First-principles data

GGA-PBE run on TiSnS2Se2 [Cm] finished: lattice constant a = 12.71 Å, lattice constant b = 7.644 Å, lattice constant c = 7.130 Å, density = 4.433 g/cm³, mean distance to the nearest neighbour = 2.493 Å, β of the conventional cell = 122.8 °
r2SCAN meta-GGA run on VTaGe4 (vanadium tantalum germanide) [Pmc2_1] finished: lattice constant a = 3.452 Å, lattice constant b = 8.730 Å, lattice constant c = 6.381 Å, density = 9.023 g/cm³, mean distance to the nearest neighbour = 2.590 Å, shortest distance from Ta to its first shell of neighbours = 2.675 Å
GGA-PBE run on Ca6AuAl intermetallic [C2/m] finished: lattice constant a = 12.67 Å, lattice constant b = 5.653 Å, lattice constant c = 7.868 Å, density = 2.876 g/cm³, mean distance to the nearest neighbour = 3.141 Å, β of the conventional cell = 107.9 °
GGA-PBE run on PrVP (praseodymium vanadium phosphide) [Pnma] finished: lattice constant a = 7.119 Å, lattice constant b = 3.796 Å, lattice constant c = 8.764 Å
PBE+U run on KV2InF10 (potassium vanadium indium fluoride) [Pmma] finished: lattice constant a = 7.942 Å, lattice constant b = 7.529 Å, lattice constant c = 6.497 Å
PBE+U run on RbMnW2O8 (rubidium manganese tungsten oxide) [C2/c] finished: lattice constant a = 10.24 Å, lattice constant b = 5.505 Å, lattice constant c = 16.47 Å, β of the conventional cell = 93.60 °
GGA-PBEsol run on Cd2ZnSe3 [P3m1], -0.75% biaxial strain in the (11-20) plane finished: lattice constant a = 4.171 Å, lattice constant c = 20.60 Å, density = 5.596 g/cm³, mean distance to the nearest neighbour = 2.531 Å, shortest distance from Zn to its first shell of neighbours = 2.437 Å, longest distance from Zn to its first shell of neighbours = 2.519 Å
GGA-PBEsol run on Ga3PAsSb [P3m1] finished: lattice constant a = 4.060 Å, lattice constant c = 9.968 Å, density = 5.098 g/cm³, mean distance to the nearest neighbour = 2.439 Å